Within r2SCAN+rVV10 with HSE06 band edges, PtSe<sub>2</sub>(0001) (P-3m1) on top of Ag<sub>2</sub>O<sub>3</sub>(010) (Fdd2) (remark: this method failed a lab check: a barrier's change between two metals on one substrate) is found to have an n-type Schottky barrier of 0.375 eV and a p-type Schottky barrier of 1.33 eV.